According to B2GP-PLYP-D3(BJ)//ωB97X-D3(BJ), gas-phase RuOCl fragmenting into RuO and atomic chlorine (remark: not checked against measurements; a ground state's spin is unsure) has a bond strength (BDE, 0 K) of 3.59 eV.